{"compound": "Ti₃AgTe₆", "space_group": "R-3", "system": "(11-20) surface, 9.8 Å film", "method": "r2SCAN", "calculated band gap [eV]": 0.00}